Simulation summary

[DFT (r2SCAN)] WFe2Be (space group Fm-3m): formation energy = 0.11 eV per atom
[DFT (r2SCAN)] Sn2Nb2O7 (space group P2/c): formation energy = -2.34 eV per atom
[r²SCAN+rVV10] MgPdAl6V8O32 (space group R3): formation energy = -2.58 eV per atom
[DFT (r2SCAN)] BaSrSiO4 (space group P212121): formation energy = -3.29 eV per atom